Computed values

When the Co-Zn-Ga compound Co4ZnGa3 (P4/mmm) is calculated with DFT-LDA, the density of states N(E) averaged over approximately EF ± 0.2 eV is 0.382 states/eV per atom.

We ran DFT (PBEsol) on layered hexagonal MgMoN2 (-1.5% (0001) biaxial strain) and found that its me* is 0.67 m0.

When the Cr-Sn compound Cr3Sn (Pm-3n) is calculated with HSE06 hybrid DFT, the bulk modulus K is 231 GPa.

We ran optB88-vdW on Ru2CoPt4Ag (P4/mmm) and found that its calculated band gap is 0.00 eV.